DFT results

Formula & Theory & Result \\
\hline
Ir/Rh(111) surface strained by −1% & RPBE with the computational hydrogen electrode & oxygen reduction overvoltage 0.841 V; overpotential η of hydrogen evolution 0.15 V \\
Pt/Pd/Ir(111) slab with an applied strain of −1.8% & RPBE with the computational hydrogen electrode & oxygen reduction overvoltage 0.409 V \\
Ir₃Pt on Ru(0001) & RPBE with the computational hydrogen electrode & oxygen reduction overvoltage 0.949 V \\